DFT results

* ZrSnS4 [Pmn21], sheet, 1 layer: r2SCAN+rVV10 direction-averaged hole mass mh (harmonic mean) 0.357 m0
* FePd2O6, Co substituting for Pd in a sheet, 1 in 8: HSE06 average DOS within approximately ±0.4 eV of the Fermi level 0.000 states/eV per atom, net μ_spin per cell 9 μB, maximum local spin moment 2.924 μB
* ScAuAg [P4/nmm]: r²SCAN formation energy from the elements -0.6 eV atom⁻¹
* Hf2Zr2VS10 [C2/m], neutral S interstitial, 30-atom cell, from the pure elements: PET-OMat-S (machine-learned potential) (remark: doubtful: it includes the strain energy of another functional's geometry) E_f 1.2 eV
* ordered In0.2Al0.8P0.4As0.6(010) [#8], 6.0 Å slab: LDA VBM depth below vacuum 5.5 eV
* Pd4Cu3Ga2(10-10) [#164], 14.5 Å slab: r²SCAN mean nearest-neighbor separation 2.507 angstrom, slab thickness d between the centres of the outermost atoms 13.20 angstrom, min. internuclear distance 2.384 angstrom
* NbS [P3m1], Cu substituting for Nb, 1 in 18: MACE-MPA-0 (machine-learned potential) substitution energy 1.7 eV
* Sr2Ca6Ir [#225], point defect La_{Ca}, 1/24 substitution: PBEsol substitution energy -0.1 eV
* Pt4CuSn [#12]: BEEF-vdW (remark: doubtful: it includes the strain energy of another functional's geometry) formation energy from the elements -0.2 eV atom⁻¹
* TiNiAl2 [#156], point defect Al_{Ti}^0, periodic cell with 36 atoms: r²SCAN average DOS within approximately ±0.4 eV of the Fermi level 0.589 states/eV per atom
* rhombohedral Sb$_2$Te$_3$, lutetium-for-antimony substitution, 1-in-14 replacement: rVV10 substitution energy -2.7 eV
* SrPtAl2Si [#42]: r²SCAN volume per atom 20 Å³ per atom
* Pb3CdSn2Se6 [P1], neutral Se vacancy (next to 2 Cd, 2 Pb and 2 Sn), 24-atom cell: HSE06 theoretical largest energy gap near the Fermi level 0.771 eV, theoretical energy of the lowest unoccupied state relative to the highest occupied state 0.771 eV
* FeCo6Ni2 [#12]: PBEsol net magnetic moment μ 1.5 μB/atom
* Mg6LaSc [P4/mmm], neutral Sc-on-La antisite, 32-atom cell, from the pure elements: r2SCAN+D3(BJ) E_f 0.4 eV
* MgHf2Ni2(100) [#127], 10.8 Å slab: vdW-DF-cx average DOS within approximately ±0.2 eV of the Fermi level 0.832 states/eV per atom